Zn4SeS2Te (I-4) / DFT (LDA) / electron effective mass: 0.11 m₀
CsRb3Se2 (P-4m2) / WC / electron effective mass: 0.32 m₀
thallium indium disulfide (R3m) / SCAN / electron effective mass: 0.30 m₀
MgAg2SnSSe3 (Cm) / MS2 / electron effective mass: 0.12 m₀
MgSnCl6 (R-3) / DFT (r2SCAN) / electron effective mass: 0.78 m₀
ScWN3 (Pm) / AM05 / electron effective mass: 0.21 m₀
MgZnSe2 (P3m1) / DFT-PBEsol / electron effective mass: 0.13 m₀
LiHfIrSi (F-43m) / DFT-PBEsol / electron effective mass: 0.48 m₀
Mg2Si2P3Sb (C2) / hybrid DFT (HSE06) / electron effective mass: 0.31 m₀
MgHgS2 (R-3m) / r²SCAN+D3(BJ) (remark: doubtful) / electron effective mass: 0.29 m₀
Ag2Ga2S3Te (C2) / DFT-PBEsol / electron effective mass: 0.10 m₀
In2BAl2Sb5 (Imm2) / DFT (r2SCAN) (remark: doubtful: the gap is so narrow that the bands may be inverted) / electron effective mass: 0.06 m₀